First-principles data

compound	system	method	restoring force on the GeF group at t = 174.07 fs [eV/Å]	restoring force on the GeF group at t = 219.84 fs [eV/Å]
clean Ge(100)-p(2×2) buckled-dimer surface after addition of 3.1 F atoms per nm²	recoil ejection of GeF from the surface, T = 0 K, supercell area 1.28 nm², one trajectory following a 5.666 eV outward normal recoil of the whole GeF species, with its Ge atom 1.67 Å deeper than the topmost atom and 3 Ge–Ge bonds to the surface	r²SCAN molecular dynamics	0.52	0.20